Calculated properties

Task: estimate the PET-OMAD-S (machine-learned potential) result for rhombohedral In2Al3P2As3 (space group No. 160) (remark: without LO-TO splitting).
Answer: highest optical phonon frequency at Γ 427 1/cm